Computed values

Task: estimate the r²SCAN with semicore states result for an In atom (bonded to 5 O at 2.06 to 2.20 Å) in InGaZnO₄ quenched into the amorphous state at 3 K ps⁻¹ (no defects, quench #3) (remark: such values missed their lab check, which had only other elements; a learned potential made the glass).
Answer: C_Q (e²qQ/h) of ¹¹⁵In -276 MHz